1. BaCaLa in P4/nmm, #129: PBEsol average volume per atom 43.5 Å^3/atom
2. SrCaSb in I4/mmm, #139, (100) facet, t_film = 7.2 Å: TASK vacuum work function 2.47 eV
3. Ti3S4Se2 in P3m1, #156, neutral missing sulfur atom (site 4 of 4), 36-atom supercell, elemental reference states: rVV10 defect formation enthalpy ΔHf 2.83 eV
4. Ba2CrO3F in P4/nmm, #129, (100) facet, t_film = 7.9 Å: r²SCAN ionization potential (IP) 2.28 eV
5. CaMg2Rh in Cmcm, #63, neutral rhodium on the magnesium site, 32-atom supercell, elemental reference states: PBEsol (remark: doubtful) defect formation enthalpy ΔHf 0.78 eV
6. Ga5AlN5As in Cm, #8: PBEsol average DOS within approximately ±0.4 eV of the Fermi level 0.047 states/eV per atom
7. InSn3 in I4/mmm, #139, (100) facet, t_film = 7.0 Å: r²SCAN surface energy 0.34 J m⁻²
8. TiZnGa in P-6m2, #187, neutral gallium on the titanium site, supercell size: 36 atoms: r²SCAN mean radial displacement of the defect's first coordination shell (positive outward) 0.001 Å, maximum displacement of a host atom from its unrelaxed position 0.068 Å
9. Co2Pd2Ni5 in C2/m: HISS (remark: doubtful: the cell isn't fully relaxed) total magnetic moment per atom 0.99 μB per atom
10. RaO in Fm-3m, (110) surface, 22.1 Å film: PBEsol ionization potential (IP) 2.48 eV
11. vanadium(IV) telluride in P-3m1, #164, platinum atom occupying a vanadium lattice site, substituted fraction x = 1/9: BEEF-vdW average DOS within approximately ±0.4 eV of the Fermi level 0.707 states/eV per atom, spin polarization around the Fermi energy 52.94 %, M_tot per cell 10.77 Bohr magnetons, maximum site-projected spin moment 1.529 Bohr magnetons
12. Hf2Cu2Ga in P4/mbm, #127, (101) facet, t_film = 13.2 Å: r²SCAN average DOS within approximately ±0.2 eV of the Fermi level 0.612 states/eV per atom
13. D022 tantalum trialuminide, magnesium atom occupying an aluminum lattice site (site 1 of 2), substituted fraction x = 1/27: PBEsol average DOS within approximately ±0.4 eV of the Fermi level 0.206 states/eV per atom
14. MnGe2 in I4/mcm, #140, zinc atom occupying a manganese lattice site, substituted fraction x = 1/8: r²SCAN (remark: doubtful: the cells may differ in a second way, such as a distortion that only some of them made, so their differences needn't come from the stated change) substitutional energy 0.76 eV
15. SrPdNiGa5 in Imm2, #44, (010) facet, t_film = 10.7 Å: HSE06 theoretical E_gap 0.00 eV
16. ZrTiSe3Te in P3m1, #156, hafnium atom occupying a titanium lattice site, substituted fraction x = 1/4: LDA (remark: doubtful) average DOS within approximately ±0.4 eV of the Fermi level 0.305 states/eV per atom